Calculated properties

Sc2GaAlN4 (P2/m) | r²SCAN | hole mass (harmonic mean over directions): 0.580 m_e
barium aluminum niobate (Ba2AlNbO6) (P4/mmm) | PBEsol (remark: doubtful) | hole mass (harmonic mean over directions): 1.385 m_e
rock-salt NaBr (Fm-3m), -1% uniaxial strain along [110] | PBEsol | hole mass (harmonic mean over directions): 0.944 m_e | energy relative to the unstrained cell: 0.353 meV/atom | uniaxial stress, positive in tension: -0.271 GPa
HgAg2SiS4 (I-42m) | mTASK | hole mass (harmonic mean over directions): 0.981 m_e
Ba2TeCl2 (P-3m1) | TASK (remark: doubtful) | hole mass (harmonic mean over directions): 1.948 m_e
BaMg8As6 (R-3) | PBEsol | hole mass (harmonic mean over directions): 0.228 m_e | shear modulus (Hill average): 25.73 GPa | Young's modulus (Hill average): 65.87 GPa | elastic constant C11: 89.32 GPa | elastic constant C12: 41.33 GPa
zinc molybdate (ZnMoO4) (I41/a) | PBEsol | hole mass (harmonic mean over directions): 3.131 m_e | highest zone-centre vibration of the computed cell: 849.4 cm⁻¹
MgAg2GeS4 (I-4) | SG4 (remark: doubtful) | hole mass (harmonic mean over directions): 0.675 m_e
ordered PbS0.2Te0.8 (R3m) | MS1 | hole mass (harmonic mean over directions): 0.782 m_e
LaSb2O4Cl (P4/mmm) | r²SCAN | hole mass (harmonic mean over directions): 0.815 m_e
Cd2Hg2Se3S (C2) | r²SCAN (remark: doubtful: the gap is so narrow that the bands may be inverted) | hole mass (harmonic mean over directions): 0.089 m_e
TiSiO4 (I41md) | HSE06 | hole mass (harmonic mean over directions): 1.549 m_e
Na4Be4As3P (I4mm) | r2SCAN+D3(BJ)-ATM | hole mass (harmonic mean over directions): 0.328 m_e | highest zone-centre vibration of the computed cell: 566.3 cm⁻¹ | energy of mixing from NaBeP and NaBeAs in the P4/nmm structure: 1.591 meV/atom
K2V2Br5Cl (Amm2) | HISS (remark: not the ground state; doubtful) | hole mass (harmonic mean over directions): 4.475 m_e
LiCuInGaTe4 (I-4) | GAM | hole mass (harmonic mean over directions): 0.307 m_e | highest zone-centre vibration of the computed cell: 294.3 cm⁻¹
NaAgPtCl6 (P312) | r2SCAN+rVV10 (remark: doubtful) | hole mass (harmonic mean over directions): 2.013 m_e